Al substituting for Si at the Σ3 (111)[1-10] symmetric tilt boundary in fluorite NiSi2, substituting on the most compressed Si site, one solute atom per 0.88 nm²; r²SCAN (remark: not checked against measurements); bulk-to-segregation-site energy difference for the solute, substitutional in bulk NiSi2 as reference (negative = exothermic segregation): 0.57 eV
Ni on a Si site at the Si-terminated NiSi2(111)/N-terminated TiN(111) coincidence interface, substituting for Si 3.2 Å from the interface plane, one antisite atom per 0.88 nm², matched at 7:12 surface cells, rotated by 10.9°, TiN strained by -2.8% and -2.8%; r²SCAN (remark: not checked against measurements; an idealized interface, with no sites tried inside the TiN); bulk-to-segregation-site energy difference for the solute, substitutional in bulk NiSi2 as reference (negative = exothermic segregation): 1.04 eV